{"compound": "solid V(C11H21Si2)2 (C11H21Si2 has SMILES C[Si](C)(C)c1cc[c-]([Si](C)(C)C)c1)", "system": "molecular solid, space group: C2/c, formula units per primitive cell: 2", "method": "rev-vdW-DF2", "remark": "this method missed its lab check on differences between like compounds; probably too high, as the crystal has no thermal expansion or disorder", "entropy of sublimation at 298 K and 1 bar [J/(mol K)]": 257}
{"compound": "solid Re(Me)4O", "system": "molecular solid, space group: C2/c, formula units per primitive cell: 2", "method": "rev-vdW-DF2", "remark": "this method missed its lab check on differences between like compounds; probably too high, as the crystal has no thermal expansion or disorder", "entropy of sublimation at 298 K and 1 bar [J/(mol K)]": 183}
{"compound": "solid C7H20BNOSi (SMILES [BH3-][N+]1([Si](C)(C)C)CCOCC1)", "system": "molecular solid, space group: P21/c, formula units per primitive cell: 4", "method": "rev-vdW-DF2", "remark": "this method missed its lab check on differences between like compounds; probably too high, as the crystal has no thermal expansion or disorder", "entropy of sublimation at 298 K and 1 bar [J/(mol K)]": 210}
{"compound": "solid C15H30N3O6Sb (SMILES CCN(CC)C(=O)[O][Sb]([O]C(=O)N(CC)CC)[O]C(=O)N(CC)CC)", "system": "molecular crystal, space group R-3, 2 formula units per primitive cell", "method": "rev-vdW-DF2", "remark": "this method missed its lab check on differences between like compounds; probably too high, as the crystal has no thermal expansion or disorder", "entropy of sublimation at 298 K and 1 bar [J/(mol K)]": 328}
{"compound": "solid Hf(C15H39N4Si3)(NHtBu) (C15H39N4Si3 has SMILES C[Si](C)(C)[N-]CCN(CC[N-][Si](C)(C)C)CC[N-][Si](C)(C)C)", "system": "molecular crystal, space group Cc, 2 formula units per primitive cell, hypothetical packing copied from the Zr analogue, an ordered model of a disordered crystal", "method": "rev-vdW-DF2", "remark": "this method missed its lab check on differences between like compounds; probably too high, as the crystal has no thermal expansion or disorder", "entropy of sublimation at 298 K and 1 bar [J/(mol K)]": 240}
{"compound": "solid B3N3Cl6 (SMILES ClB1N(Cl)B(Cl)N(Cl)B(Cl)N1Cl)", "system": "molecular crystal, space group R3, 1 formula unit per primitive cell", "method": "rev-vdW-DF2", "remark": "this method missed its lab check on differences between like compounds; probably too high, as the crystal has no thermal expansion or disorder", "entropy of sublimation at 298 K and 1 bar [J/(mol K)]": 203}
{"compound": "solid Fe(C5H4SiMe3)2 (C5H4SiMe3 has SMILES C[Si](C)(C)c1cc[cH-]c1)", "system": "molecular crystal, space group P21/c, 2 formula units per primitive cell", "method": "rev-vdW-DF2", "remark": "this method missed its lab check on differences between like compounds; probably too high, as the crystal has no thermal expansion or disorder", "entropy of sublimation at 298 K and 1 bar [J/(mol K)]": 247}
{"compound": "sublimation Ag3(C5HF6N2)3(s) → Ag3(C5HF6N2)3(g) (C5HF6N2 has SMILES FC(F)(F)c1cc(C(F)(F)F)[n-]n1)", "system": "molecular solid with P-1 symmetry, 2-formula-unit primitive cell, idealized ordered version of a disordered crystal", "method": "rev-vdW-DF2", "remark": "this method missed its lab check on differences between like compounds; probably too high, as the crystal has no thermal expansion or disorder; a very soft mode may overstate the entropy and pressure", "entropy of sublimation at 298 K and 1 bar [J/(mol K)]": 326}